Computed values

bare AlN(10-10), surface Al atom (bonded to 3 N, and to O of the adsorbate; 0.1 Å above the adsorbate-free surface's top heavy atom) beside intact adsorbed hexafluoroacetylacetone (enol), coverage 1.08 per nm²
functional: r2SCAN on r2SCAN+rVV10 geometries
remark: at best metastable, as a reacted form is lower
Bader charge of Al (ground state): 2.43 e
Bader charge of Al (with the core hole, counting its charge): 2.74 e